First-principles data

| compound | case | theory | remark | initial-state Ga 1s binding-energy shift (relative to its element's mean in the defect-free film) [eV] | initial-state Ga 1s binding-energy shift (relative to the same atom without the defect) [eV] |
|---|---|---|---|---|---|
| indium gallium oxide (amorphous, 2 In per 1 Ga) | Ga atom (with a share of the trapped electrons; neighbours O at 1.90, 1.97 and 1.97 Å; nearest metal In at 3.06 Å; 1.5 Å from the defect) at an O vacancy (charge 0; the missing O was bonded to 2 In and 1 Ga; nearest metals Ga at 1.5 Å, In at 1.9 Å, In at 2.4 Å, In at 3.2 Å and Ga at 3.3 Å) | r2SCAN | not checked against measurements; a learned potential made the glass; with the core hole its sign may differ | 0.37 | 0.27 |